First-principles data

derived from diffusion Monte Carlo on cohesion (with LDA's fixed nodes) and from the RPA on formation and cohesion (on r2SCAN's orbitals) gives C3HBN [P-3m1] a shortfall of the RPA's cohesive energy of 0.43 eV per atom. derived from diffusion Monte Carlo on cohesion (with LDA's fixed nodes) and from the RPA on formation and cohesion (on r2SCAN's orbitals) predicts that calcite-type AlBO3 has a shortfall of the RPA's cohesive energy of 0.34 eV per atom. derived from diffusion Monte Carlo on cohesion (with LDA's fixed nodes) and from the RPA on formation and cohesion (on r2SCAN's orbitals) predicts that CaMgTe2 [R-3m] has a shortfall of the RPA's cohesive energy of 0.27 eV per atom. derived from diffusion Monte Carlo on cohesion (with LDA's fixed nodes) and from the RPA on formation and cohesion (on r2SCAN's orbitals) gives MgTe [F-43m] a shortfall of the RPA's cohesive energy of 0.20 eV per atom. derived from diffusion Monte Carlo on cohesion (with LDA's fixed nodes) and from the RPA on formation and cohesion (on r2SCAN's orbitals) predicts that rhombohedral AlF3 has a shortfall of the RPA's cohesive energy of 0.27 eV per atom. derived from diffusion Monte Carlo on cohesion (with LDA's fixed nodes) and from the RPA on formation and cohesion (on r2SCAN's orbitals) gives NaCl-type LiBr a shortfall of the RPA's cohesive energy of 0.25 eV per atom. derived from diffusion Monte Carlo on cohesion (with LDA's fixed nodes) and from the RPA on formation and cohesion (on r2SCAN's orbitals) predicts that AlSi2C2N [Cmc21] has a shortfall of the RPA's cohesive energy of 0.29 eV per atom. derived from diffusion Monte Carlo on cohesion (with LDA's fixed nodes) and from the RPA on formation and cohesion (on r2SCAN's orbitals) predicts that NaSbF6 [R-3] has a shortfall of the RPA's cohesive energy of 0.31 eV per atom. derived from diffusion Monte Carlo on cohesion (with LDA's fixed nodes) and from the RPA on formation and cohesion (on r2SCAN's orbitals) gives SrBC2 [P21/c] a shortfall of the RPA's cohesive energy of 0.33 eV per atom. derived from diffusion Monte Carlo on cohesion (with LDA's fixed nodes) and from the RPA on formation and cohesion (on r2SCAN's orbitals) gives BeSO4 [I-4] a shortfall of the RPA's cohesive energy of 0.29 eV per atom. derived from diffusion Monte Carlo on cohesion (with LDA's fixed nodes) and from the RPA on formation and cohesion (on r2SCAN's orbitals) gives SiO2 [I-42d] a shortfall of the RPA's cohesive energy of 0.34 eV per atom. derived from diffusion Monte Carlo on cohesion (with LDA's fixed nodes) and from the RPA on formation and cohesion (on r2SCAN's orbitals) gives anti-Ruddlesden–Popper Ba4As2O [I4/mmm] a shortfall of the RPA's cohesive energy of 0.16 eV per atom. derived from diffusion Monte Carlo on cohesion (with LDA's fixed nodes) and from the RPA on formation and cohesion (on r2SCAN's orbitals) predicts that alpha-Li2O has a shortfall of the RPA's cohesive energy of 0.21 eV per atom. derived from diffusion Monte Carlo on cohesion (with LDA's fixed nodes) and from the RPA on formation and cohesion (on r2SCAN's orbitals) gives P2O5 [Fdd2] a shortfall of the RPA's cohesive energy of 0.30 eV per atom. derived from diffusion Monte Carlo on cohesion (with LDA's fixed nodes) and from the RPA on formation and cohesion (on r2SCAN's orbitals) predicts that CaAl2SiC3 [Pnma] has a shortfall of the RPA's cohesive energy of 0.29 eV per atom. derived from diffusion Monte Carlo on cohesion (with LDA's fixed nodes) and from the RPA on formation and cohesion (on r2SCAN's orbitals) gives α-As2Te3 [C2/m] a shortfall of the RPA's cohesive energy of 0.13 eV per atom. derived from diffusion Monte Carlo on cohesion (with LDA's fixed nodes) and from the RPA on formation and cohesion (on r2SCAN's orbitals) predicts that B6S [R-3m] has a shortfall of the RPA's cohesive energy of 0.39 eV per atom. derived from diffusion Monte Carlo on cohesion (with LDA's fixed nodes) and from the RPA on formation and cohesion (on r2SCAN's orbitals) predicts that orthorhombic SiP [Cmc21] has a shortfall of the RPA's cohesive energy of 0.08 eV per atom. derived from diffusion Monte Carlo on cohesion (with LDA's fixed nodes) and from the RPA on formation and cohesion (on r2SCAN's orbitals) gives 3C-SiC a shortfall of the RPA's cohesive energy of 0.33 eV per atom. derived from diffusion Monte Carlo on cohesion (with LDA's fixed nodes) and from the RPA on formation and cohesion (on r2SCAN's orbitals) gives orthorhombic I [Cmce] a shortfall of the RPA's cohesive energy of 0.07 eV per atom. derived from diffusion Monte Carlo on cohesion (with LDA's fixed nodes) and from the RPA on formation and cohesion (on r2SCAN's orbitals) predicts that AlAsS3 [C2/m] has a shortfall of the RPA's cohesive energy of 0.10 eV per atom. derived from diffusion Monte Carlo on cohesion (with LDA's fixed nodes) and from the RPA on formation and cohesion (on r2SCAN's orbitals) gives wurtzite BeO [P63mc] a shortfall of the RPA's cohesive energy of 0.21 eV per atom. derived from diffusion Monte Carlo on cohesion (with LDA's fixed nodes) and from the RPA on formation and cohesion (on r2SCAN's orbitals) predicts that cristobalite-type BAsO4 has a shortfall of the RPA's cohesive energy of 0.32 eV per atom.